{"compound": "YbRu₃B₂", "space_group": "P6/mmm", "method": "r²SCAN", "mean Ru-site bond distance (CN = 4) [Å]": 2.165}
{"compound": "Ca₂Ru₂N₃", "space_group": "C2/m", "method": "PBEsol", "mean Ru-site bond distance (CN = 4) [Å]": 2.133}